DFT results

PBE+D3(BJ) run on AgH4GaO4 in P2/m, #10 finished: theoretical density = 4.433 g/cm³, mean nearest-neighbor separation = 1.226 Å, length of lattice vector a = 4.532 Å, unit-cell edge length b = 3.172 Å, unit-cell edge length c = 6.401 Å, conventional unit cell angle β = 90.96 degrees